Calculated properties

monoclinic hafnium(IV) oxide, Nb on the Hf site, minimum-energy configuration at every charge state by r²SCAN (remark: the supercell may bias an open shell's anisotropy; not checked against measurements) → slope of the formation energy with tensile biaxial strain in the (001) plane (charge 0) 34 meV/%, slope of the formation energy with tensile strain under uniaxial stress along [100] (charge 0) 5 meV/%
Fe replacing Ga, plus added H, near the interface of an amorphous SiO2 layer on amorphous InGaZnO4, z = 2.6 Å into amorphous InGaZnO4, with z = 0 at interface 1 by HISS (remark: one site in one model; the glass itself may hold the carrier; includes a wider rearrangement of the stack; not checked against measurements) → transition level above valence band of amorphous InGaZnO4 (+3/+1) 0.67 eV
a Si vacancy near the interface of pseudomorphic Si0.75Ge0.25 on Si(001), 3.4 Å into the Si from interface 1 by HISS (remark: one site in one model; one charge is only metastable; the same calculation in HSE06 missed its lab check) → transition level above valence band of Si0.75Ge0.25 (+2/+1) -0.09 eV
germanium (Ge), F-In pair (F_i–In_Ge), at the measured lattice, charge 0, atom: F with 1 Ge at 1.85 Å and 1 In at 2.14 Å, part of the defect by r²SCAN ΔSCF (remark: such values missed their lab check, which had only other elements; one k-point can split like atoms by about 0.3 eV) → core-level F 1s binding-energy shift (relative to interstitial F at charge -1) 2.95 eV, initial-state part of the F 1s shift (relative to interstitial F at charge -1) 2.47 eV, final-state (screening) part of the F 1s shift (relative to interstitial F at charge -1) 0.48 eV
atomic Ni adsorbed on Al/Ni-terminated NiAl(110) precovered with 4.3 Al(CH3) per nm², in-plane cell area 0.94 nm² by optB88-vdW//rev-vdW-DF2 (remark: the same calculation in rev-vdW-DF2 missed its lab check on clean surfaces) → formation energy (against Ni(s)) -0.53 eV, change in adsorption energy from the clean surface (positive if weaker) -1.44 eV
TiSi2 [Fddd], randomly placed Cl atoms on Si sites, 11.9 per 100 lattice sites, or 18% of the Si sites by GGA-PBEsol → root-mean-square displacement of the atoms from their lattice sites 0.21 Å, largest principal strain against the perfect crystal at equal volume (in any cell, uncertain by up to 2 points) 2.0 %
gallium mononitride (GaN), F-vacancy pair (F_i–v_Ga), total magnetic moment 0 μB for q = -2 and 1 μB for q = -3 by HSE (remark: a lower electronic state was found; one charge is never the lowest (negative U); one vibration describes it poorly; from an extrapolated curve; such barriers missed their lab check, and real ones can be far lower) → Marcus capture barrier (electron capture at charge -2) 0.69 eV
Pt(MeCp)Me3 adsorbed on 4H-SiC(0001), with one H on each top Si atom, molecularly adsorbed at 1.02 per nm² by r²SCAN+rVV10 (remark: not checked against measurements) → adsorption energy (negative if bound) -0.45 eV
reaction PtF6* + H* → PtF5* + HF* on Si-terminated PtSi(011) (axes b < a < c) precovered with 2.5 H per nm², in-plane cell area 1.58 nm² by rev-vdW-DF2 (remark: this method missed its lab check on clean surfaces' barriers; it may split as it lands; a lower path, on which other bonds change too, may exist; the path may rise further; only an estimate, as no saddle converged; further bonds break past the saddle) → activation barrier from the separately adsorbed reactants 1.07 eV
AlN (10-10) facet with one Al–NH2 bond per top Al and one N–H bond per top N, reaction N-H* + Si2Cl6 → N-Si(SiCl3)Cl2* + HCl (first ligand exchange; SiCl3 = trichlorosilyl), in-plane supercell area of 0.93 nm² by HSE06-D3(BJ)//r²SCAN+rVV10 → computed gap of the thin slab with its surface states (before the step) 4.89 eV, highest occupied level of the slab (before the step, relative to vacuum) -5.95 eV, lowest unoccupied level of the slab (before the step, relative to vacuum) -1.06 eV, computed gap of the thin slab with its surface states (after the step, with any gaseous product gone) 4.87 eV, highest occupied level of the slab (after the step, with any gaseous product gone, relative to vacuum) -6.66 eV, lowest unoccupied level of the slab (after the step, with any gaseous product gone, relative to vacuum) -1.79 eV
bare Ir(111), band of the symmetric Ga-C stretch of CH3 bonded to Ga (one mode per cell) at the reacting site after the step GaMe3 → GaMe2* + Me*, 1.0 nm² cell by r²SCAN+rVV10 (remark: the product may have lower forms) → mean length of the stretching bonds 1.992 Å, Cartesian force constant between the bond's two atoms (along the bond) 8.7 eV/Å²
hydrogenated amorphous silicon-carbon alloy (a-SiC:H) with 42 at.% H (model composition Si40C44H60), reaction Si-Si + CH3OH → Si-OCH3 + H-Si of one molecule with one Si-Si bond, at one representative 2.38 Å bond, attacked Si coordinated to 3 C and 1 Si, leaving Si coordinated to 3 C and 1 Si at 97°, 109° and 115° to that bond by rev-vdW-DF2 on r²SCAN+rVV10 geometries (remark: the same calculation in r2SCAN+rVV10 missed its lab check on reaction energies; the glass is a bond-switching model; other bonds change too) → reaction energy (from the free gas and the empty glass, negative if favourable) 0.93 eV